## F-covered Si(111) with one adatom bound to each topmost Si, etch step (*Si)SiF3 + HCl(g) → *SiH + SiClF3(g) (HCl breaking the last Si-Si back bond; once the site has reacted with 2 F2), lateral cell size: 1.15 nm²
HSE06-D3(BJ)//r2SCAN+rVV10 results
remark: not checked against measurements; an adsorbed atom starts beneath the surface
pre-reaction adsorption energy (negative = favorable): -0.07 eV
E(separated products) − E(separated reactants) at the best site found: -1.35 eV

## low-cristobalite SiO2(101) with 4.9 single silanol groups per square nanometre, reaction O-H* + SiMe3(OEt) → O-SiMe3* + EtOH (first ligand exchange), 1.63 nm² simulation cell
ωB97M-V//r2SCAN+rVV10 with a CCSD(T) cluster correction results
remark: not checked against measurements
adsorption energy prior to reaction, negative for binding: -0.88 eV
E_rxn (separated products vs. separated reactants): -0.47 eV
E_rxn with the gaseous product still adsorbed, relative to the separated reactants: -1.33 eV
E_des of the gaseous product: 0.86 eV